DFT results

When a Zn atom (with a share of the trapped electrons; neighbours O at 1.93, 2.00 and 2.00 Å; nearest metal In at 2.49 Å; 2.43 Å from the defect) at interstitial H (charge -1; as a hydroxyl; nearest metals Zn at 2.4 Å, In at 2.7 Å, In at 2.8 Å, Zn at 2.9 Å and In at 2.9 Å) in InGaZnO4 (amorphous, low density, 4.75 g/cm³) is calculated with HSE06 ΔSCF on r²SCAN geometries (remark: not checked against measurements; a learned potential made the glass; metals trap two of the electrons, and in HSE06 such forms are almost never as stable as charge +1; includes a lasting rearrangement of the glass; without the cell's charged background, about 0.2 eV higher per unit of positive charge), the Zn 2p chemical shift in binding energy, referenced to the average of all Zn sites in the defect-free film is -0.42 eV.